Simulation summary

According to DFT-LDA, the NiPtGeSi(100) surface in Pmn2$_{1}$ (3.5 Å thin film) (remark: doubtful: it includes the strain energy of another functional's geometry) has a surface energy γ of 1.66 J/m^2.
At the r2SCAN meta-GGA level, the AlInPSb(11$\bar{2}$0) surface in R3m (6.3 Å thin film) (remark: doubtful: it includes the strain energy of another functional's geometry) shows a surface energy γ of 0.50 J/m^2.
At the DFT (PBEsol) level, the CuFe(110) surface in P4/mmm (3.5 Å thin film) shows a surface energy γ of 2.15 J/m^2.
According to DFT (PBEsol), the Sn$_{4}$Cu(010) surface in Ccce (18.1 Å thin film) (remark: doubtful: it includes the strain energy of another functional's geometry) has a surface energy γ of 0.43 J/m^2.
According to optB86b-vdW, the CsCl-type CuSc(110) surface (9.2 Å thin film) (remark: doubtful: it includes the strain energy of another functional's geometry) has a surface energy γ of 1.49 J/m^2.
According to r2SCAN meta-GGA, the LiSbTe$_{2}$(10$\bar{1}$0) surface in P$\bar{3}$m1 (7.4 Å thin film) (remark: doubtful: it includes the strain energy of another functional's geometry) has a surface energy γ of 0.22 J/m^2.
According to r2SCAN meta-GGA, the beta-MoSi$_{2}$(0001) surface in P6$_{2}$22 (11.0 Å thin film) has a surface energy γ of 2.12 J/m^2.
According to PET-OMAD-S+D3(BJ) (machine-learned potential), the CdTe(110) surface (11.5 Å thin film) has a surface energy γ of 0.48 J/m^2.
At the WC level, the (11-20) surface of NbVN2 in P3m1 (6.1 Å film) (remark: doubtful: it includes the strain energy of another functional's geometry) shows a surface energy γ of 1.75 J/m^2.
According to MACE-MPA-0 (machine-learned potential), the Al$_{3}$PN$_{2}$(110) surface in Cmc2$_{1}$ (10.1 Å thin film) has a surface energy γ of 1.20 J/m^2.
According to DFT (PBE), the SnPbSSe(11$\bar{2}$0) surface in R3m (8.5 Å thin film) has a surface energy γ of 0.17 J/m^2.
According to DFT (PBE), the (10-10) surface of wurtzite InAs in P63mc (14.9 Å film) (remark: doubtful: it includes the strain energy of another functional's geometry) has a surface energy γ of 0.38 J/m^2. Experimentally, InAs (F-43m) has a surface energy of 0.43 J/m² (single crystal, (110) face, indentation).
At the PET-OMat-S (machine-learned potential) level, the NiCu$_{3}$(111) surface in Pm$\bar{3}$m (4.1 Å thin film) shows a surface energy γ of 1.62 J/m^2.
At the DFT (PBEsol) level, the (001) surface of ZrSi2 in Cmcm (7.3 Å film) shows a surface energy γ of 1.75 J/m^2.
According to DFT (PBE), the TiNaRbF$_{6}$(110) surface in F$\bar{4}$3m (6.0 Å thin film) has a surface energy γ of 0.25 J/m^2.
At the DFT-LDA level, a (100) slab of matlockite (PbFCl) (10.0 Å thin film) shows a surface energy γ of 0.48 J/m^2.
At the DFT (PBEsol) level, the (001) surface of PtPdSe4 in P21/c (5.9 Å film) shows a surface energy γ of 0.38 J/m^2.
At the DFT (PBEsol) level, the L12 FeNi$_{3}$(111) surface in Pm$\bar{3}$m (8.1 Å thin film) shows a surface energy γ of 2.35 J/m^2.
According to DFT (PBE), the SnAl$_{3}$(100) surface in I4/mmm (10.6 Å thin film) (remark: doubtful: it includes the strain energy of another functional's geometry) has a surface energy γ of 0.51 J/m^2.
According to DFT (PBE), the MoW$_{2}$(10$\bar{1}$0) surface in P$\bar{3}$m1 (15.4 Å thin film) (remark: doubtful: it includes the strain energy of another functional's geometry) has a surface energy γ of 3.56 J/m^2.
At the revPBE level, the IrRu(11$\bar{2}$0) surface in R$\bar{3}$m (8.1 Å thin film) (remark: doubtful: it includes the strain energy of another functional's geometry) shows a surface energy γ of 2.76 J/m^2.
According to SevenNet-l3i5 (machine-learned potential), the GeSiO$_{4}$(001) surface in P2$_{1}$ (21.1 Å thin film) has a surface energy γ of 1.42 J/m^2.
According to MEAM (force field), the Cu$_{5}$Pt(010) surface in Cmmm (21.5 Å thin film) has a surface energy γ of 1.27 J/m^2.
At the PBEsol+D3(BJ) level, the (11-20) surface of Ga2NAs in P3m1 (3.6 Å film) (remark: doubtful: it includes the strain energy of another functional's geometry) shows a surface energy γ of 0.55 J/m^2.
According to DFT (PBE), the Al$_{4}$AuPd(11$\bar{2}$0) surface in R$\bar{3}$m (4.2 Å thin film) has a surface energy γ of 1.16 J/m^2.
At the DFT (PBEsol) level, the TaSiC$_{2}$(11$\bar{2}$0) surface in P3m1 (6.4 Å thin film) shows a surface energy γ of 2.10 J/m^2.
According to vdW-DF-C09, the (110) surface of V in Im-3m (4.2 Å film) has a surface energy γ of 3.08 J/m^2. In experiments on V (bcc, Im-3m), the mean surface energy is 2.5 J/m².
According to SevenNet-0 (machine-learned potential), the (010) surface of orthorhombic TiNiSi in Pnma (5.5 Å film) has a surface energy γ of 1.86 J/m^2.
At the PW91 level, the (110) surface of NbRu2Al in Fm-3m (4.4 Å film) (remark: doubtful: it includes the strain energy of another functional's geometry) shows a surface energy γ of 2.34 J/m^2.
According to DFT (PBE), the Mg$_{2}$SrN$_{2}$(11$\bar{2}$0) surface in P$\bar{3}$m1 (7.3 Å thin film) has a surface energy γ of 1.28 J/m^2.
According to DFT (PBEsol), the ZnMgO$_{2}$(100) surface in Pmn2$_{1}$ (4.9 Å thin film) has a surface energy γ of 1.28 J/m^2.
According to DFT (PBE), the AlYO$_{3}$(11$\bar{2}$0) surface in R$\bar{3}$c (8.0 Å thin film) has a surface energy γ of 1.21 J/m^2.